First-principles data

- Hf3TiS8 (space group P-3m1, no. 164): rev-vdW-DF2 mixing energy relative to HfS2 and TiS2 in the P-3m1 structure 9.265 meV/atom